Calculated properties

* C4HfTa3 in Pm-3m: the RPA on the bulk modulus (on r2SCAN's orbitals) B_RPA 317 GPa
* N8Sc3Ti5 in R-3m: the RPA on the bulk modulus (on r2SCAN's orbitals) B_RPA 257 GPa
* TiMoB in Cmcm: the RPA on the bulk modulus (on r2SCAN's orbitals) B_RPA 234 GPa
* CuRh2Ti in P4/mmm: the RPA on the bulk modulus (on r2SCAN's orbitals) B_RPA 210 GPa